Simulation summary

Compound	Case	Functional	Remark	Result
gas-phase reaction Ir(MeCp)(cod) + NH3 → Ir(NH2)(cod) + MeCpH	cod: 1,5-cyclooctadiene	CCSD(T)//ωB97M-V	not checked against measurements; the saddle lies below the separated products; the barrier from the reactants' complex may be much higher	single-step enthalpy barrier at 298 K from separated reactants 140.7 kJ mol⁻¹
gas-phase reaction SiCl4 + HF → SiFCl3 + HCl	-	ωB97M-V//PBE0-D3(BJ)	not checked against measurements; the barrier from the reactants' complex may be much higher	single-step enthalpy barrier at 298 K from separated reactants 119.3 kJ mol⁻¹; activation Gibbs energy ΔG‡ at 298 K and 1 bar for a single step, with separated reactants as the zero of energy 156 kJ mol⁻¹; activation Gibbs energy ΔG‡ at 500 K and 1 bar for a single step, with separated reactants as the zero of energy 183 kJ mol⁻¹; activation Gibbs energy ΔG‡ at 700 K and 1 bar for a single step, with separated reactants as the zero of energy 209 kJ mol⁻¹
gas-phase abstraction Rh(acac)(cod) + H → Rh(cyclo[CH2CH2CHCHCH2CHCHCH])(acac) + H2	acac: acetylacetonate, cod: 1,5-cyclooctadiene	PW6B95-D3(BJ)//ωB97X-D3(BJ)	the same calculation in ωB97M-V missed its lab check on activation energies	activation enthalpy at 298 K relative to the separated reactants on the doublet surface 5.1 kJ mol⁻¹
the gas-phase reaction PMe3 + NH3 → PMe2(NH2) + CH4	-	ωB97M(2)//PBE0-D3(BJ)	not checked against measurements; the barrier from the reactants' complex may be much higher	single-step enthalpy barrier at 298 K from separated reactants 290.0 kJ mol⁻¹
the gas-phase reaction SnEt4 → SnHEt3 + C2H4	-	PBE0-D3(BJ)	not checked against measurements	H_TS − H_reactants at 298 K, single step 304.6 kJ mol⁻¹; single-step entropy of the transition state relative to the reactants at 298 K and 1 bar -2 J/(mol K)
gas-phase oxidative addition Rh(EtCp)(CO) + NH3 → RhH(EtCp)(NH2)(CO)	-	PBE0-D3(BJ)//ωB97X-D3(BJ)	the same calculation in ωB97M-V missed its lab check on activation energies	activation enthalpy at 298 K relative to the separated reactants on the singlet surface -3.6 kJ mol⁻¹
the gas-phase reaction Si(CH3)3(N(CH3)2) → Si(CH2)(CH3)(N(CH3)2) + CH4	-	PBE0-D3(BJ)	the same calculation in ωB97M-V missed its lab check on main-group barriers	transition-state enthalpy relative to reactants at 298 K, one step 333.1 kJ mol⁻¹; entropy change on activation at 298 K and 1 bar, one step 1 J/(mol K)
gas-phase reaction Sn(tBu)(NMe2)3 + HF → SnF(NMe2)3 + isobutane	-	r2SCAN-D4//PBE0-D3(BJ)	not checked against measurements; the barrier from the reactants' complex may be much higher	single-step enthalpy barrier at 298 K from separated reactants 75.6 kJ mol⁻¹
MoOCl₃ + CH₃Cl abstraction channel of the gas-phase MoOCl₄ + CH₃ reaction	-	ωB97M-V//ωB97X-D3(BJ)	this method missed its lab check on activation energies	activation enthalpy at 298 K relative to the separated reactants on the doublet surface -3.4 kJ mol⁻¹
gas-phase reaction Ti(OMe)4 + NH3 → Ti(NH2)(OMe)3 + MeOH	-	ωB97M-V//PBE0-D3(BJ)	not checked against measurements; the saddle lies below the separated products; the barrier from the reactants' complex may be much higher	single-step enthalpy barrier at 298 K from separated reactants 51.1 kJ mol⁻¹; activation Gibbs energy ΔG‡ at 298 K and 1 bar for a single step, with separated reactants as the zero of energy 101 kJ mol⁻¹; activation Gibbs energy ΔG‡ at 500 K and 1 bar for a single step, with separated reactants as the zero of energy 132 kJ mol⁻¹; activation Gibbs energy ΔG‡ at 700 K and 1 bar for a single step, with separated reactants as the zero of energy 162 kJ mol⁻¹
gas-phase reaction TeH(iPr) → TeH2 + propene	-	ωB97M-V//PBE0-D3(BJ)	not checked against measurements; spin-contaminated	H_TS − H_reactants at 298 K, single step 206.1 kJ mol⁻¹; single-step barrier height in Gibbs free energy at 298 K and 1 bar 197 kJ mol⁻¹; single-step barrier height in Gibbs free energy at 500 K and 1 bar 193 kJ mol⁻¹; single-step barrier height in Gibbs free energy at 700 K and 1 bar 189 kJ mol⁻¹
gas-phase reaction of RhCl(PF₃)₂ with SiH₂Cl₂ giving the oxidative-addition product Rh(SiH₂Cl)Cl₂(PF₃)₂	-	PW6B95-D3(BJ)//ωB97X-D3(BJ)	the same calculation in ωB97M-V missed its lab check on activation energies	activation enthalpy at 298 K relative to the separated reactants on the singlet surface -42.4 kJ mol⁻¹